Compound  Space group  Case  Functional  G_0W_0(r²SCAN) QP spectral weight Z at the Fermi energy  Band narrowing at EF from r2SCAN to G0W0 [%]  Occupied quasiparticle bandwidth from one-shot GW on r2SCAN [eV]
ZrSI  Pmmn  start: r²SCAN  G0W0 from r2SCAN  0.64  -1  1.23